| crystal | symmetry | case | experiment | theory | remark | result |
|---|---|---|---|---|---|---|
| Zn2GeP2Cl2 | C2 | - | - | DFT (PBE) | - | volume 25 Å³ per atom |
| ordered W0.5Mo0.5S0.5Se1.5 | P3m1, trigonal | -1% strain applied along the [11-20] axis | - | GFN1-xTB (tight binding) | - | direction-averaged hole mass m_h (harmonic mean) 0.723 m_e; E_strain 0.929 meV per atom; stress along the uniaxial loading direction (positive for tension) -1.607 GPa |
| AlBiO3 | R-3, rhombohedral | ε_biax = +2.4% in the (0001) plane | - | PBEsol+D3(BJ) | - | theoretical energy band gap 2.7 eV |
| ordered SrZr0.25Ti0.75O3 | Pmmm, orthorhombic | ε_biax = +1% in the (010) plane | - | DFT (PBEsol) | doubtful | direction-averaged hole mass m_h (harmonic mean) 1.221 m_e |
| diiron trioxide | R-3c, rhombohedral | - | Fe2O3 (hematite, R-3c): density 5.27 g/cm³ (initial density before shock) | DFT (PBEsol) | - | a-axis lattice constant 4.711 Å; c-axis lattice parameter 13.21 Å; mass per unit volume 6.265 g/cc; mean distance to the closest neighbouring atom 1.871 Å; distance from oxygen to the closest atom in its first coordination shell 1.871 Å; maximum first-shell O–neighbour separation r_max 1.944 Å |
| Pb3S2Se2Zn | Cm, monoclinic | - | - | DFT-LDA | - | effective mass of electrons 0.33 m_e |
| C5WZr4 | R-3m, rhombohedral | +2.4% strain along the [0001] axis, no transverse cell relaxation | - | CHGNet 0.3.0 (machine-learned potential) | - | E_strain 7.371 meV per atom; stress along the uniaxial loading direction (positive for tension) 7.321 GPa |
| Ba2O6SnTi | P4/mmm, tetragonal | ε_biax = -2.4% in the (100) plane | - | PET-MAD-S 1.6 (machine-learned potential) | - | volume 13 Å³ per atom |
| B1 carborundum | - | - | - | GFN1-xTB (tight binding) | - | E − E(R3m) 823.2 meV per atom |
| GeSi5 | P3m1 | at 3 GPa | - | Tersoff (force field) | - | frequency of the lowest Γ-point optical mode (negative values denote imaginary frequencies) 63.61 cm-1 |
| V2S3Se | - | sheet, +2% biaxial strain in its plane | - | DFT (PBEsol) | - | density of states within about 0.2 eV of the Fermi energy 0.510 states/eV per atom; spin polarisation of the electronic states near the Fermi level -34.15 %; maximum local spin moment 0.778 μB; E_strain 8.242 meV per atom; average in-plane stress (tensile positive) 2.385 N/m |
| Au3K3Sb2 | R-3m, rhombohedral | -1.5% strain applied along the [0001] axis | - | PET-OMat-S (machine-learned potential) | - | E_strain 0.665 meV per atom; stress along the uniaxial loading direction (positive for tension) -0.445 GPa |
| O6PbSnSr2 | I4/m, tetragonal | - | - | DFT-LDA | without LO-TO splitting | highest phonon wavenumber at q = 0 (without LO–TO splitting) 699 cm-1 |
| CrMo2N4Nb | P2/m, monoclinic | +0.75% strain applied along the [100] axis | - | DFT (PBEsol) | - | a-axis lattice constant 4.907 Å; cell length b 2.822 Å; c-axis lattice parameter 5.545 Å; mass per unit volume 8.496 g/cc; mean distance to the closest neighbouring atom 2.116 Å; distance from molybdenum to the closest atom in its first coordination shell 2.125 Å |
| Sn3Y | Fm-3m, cubic | - | - | PW91 | - | frequency of the lowest Γ-point optical mode (negative values denote imaginary frequencies) 70.59 cm-1 |
| HfPtS2Se2 | Pm, monoclinic | +2.25% shear deformation between [010] and [100] | - | PBE+D3(BJ) | - | direction-averaged hole mass m_h (harmonic mean) 0.633 m_e; E_strain 0.497 meV per atom; σ_shear 0.343 GPa |
| AlAs3Ga2 | Imm2, orthorhombic | ε_biax = +1% in the (001) plane | - | GFN1-xTB (tight binding) | - | E_strain 1.153 meV per atom; avg. in-plane stress (+ = tension) 0.789 GPa |
| MgS2Sn | P-6m2, hexagonal | - | - | vdW-DF2 | - | volume 33 Å³ per atom |
| D023 zirconium trialuminide | I4/mmm, tetragonal | at a pressure of 10 GPa | - | r2SCAN meta-GGA | - | volume change -7.465 % |
| CN2Nb2Zr | P3m1, trigonal | - | - | PET-OMAD-S (machine-learned potential) | - | formation energy per atom -1.2 eV per atom |
| PbAl2SnO6 | R32 | - | - | r2SCAN meta-GGA | doubtful: it includes the strain energy of another functional's geometry | formation energy per atom -2.3 eV per atom |
| BaFe2O7Sb2 | R32, rhombohedral | - | - | PBE+U | - | a-axis lattice constant 5.653 Å; c-axis lattice parameter 24.97 Å |
| ordered CsSnCl1.5Br1.5 | Pmm2, orthorhombic | ε_biax = +1.2% in the (001) plane | - | PET-OMAD-S (machine-learned potential) | - | E_strain 1.113 meV per atom; avg. in-plane stress (+ = tension) 0.405 GPa |
| ordered Mg0.25Cd0.25Hg0.5S | Pmm2, orthorhombic | in the MgCdHg2Se4 lattice | - | r2SCAN meta-GGA | - | mean distance to the closest neighbouring atom 2.617 Å; average of the 4 shortest interatomic distances from the S site 2.648 Å |